DFT results

| Compound | Symmetry | Functional | Remark | Top optical phonon [cm⁻¹] |
|---|---|---|---|---|
| MgCdSe2 | I-42d | r²SCAN+rVV10 | without LO-TO splitting | 297 |
| BeGeN2 | I-42d | r2SCAN | without LO-TO splitting | 786 |
| CuAuAl2Te4 | #82 | r²SCAN+rVV10 | without LO-TO splitting | 325 |
| Ca6Te5 | #12 | r²SCAN+rVV10 | without LO-TO splitting | 221 |